{"compound": "BaPdRhO6", "space_group": "P312", "system": "at a temperature of 600 K", "method": "r2SCAN meta-GGA", "frequency below which heat is carried in 100 nm grains (50%) [cm-1]": 86, "frequency below which heat is carried in 100 nm grains (90%) [cm-1]": 277}
{"compound": "CaIrGe3", "space_group": "I4mm", "method": "PBEsol + spin-orbit coupling", "plasma energy (a) [eV]": 3.6, "plasma energy (c) [eV]": 4.7}